Computed values

formula	space group	theory	result
Hf2SnC MAX phase	P6_3/mmc	r2SCAN meta-GGA	formation energy per atom -0.83 eV per atom
KOH·2H2O	P4mm	PBEsol, at 300 K with vibrations	V(300 K) from PBEsol including phonons 9.50 Å³/atom